First-principles data

Task: estimate the PET-MAD-S 1.6 (machine-learned potential) result for As substituting for Ti (AsTi) (next to 10 Pd and 4 Ti) in tetragonal Ti3Pd5 intermetallic (space group P4/mmm) (1 of 12 replaced).
Answer: substitution energy E_sub 1.0 eV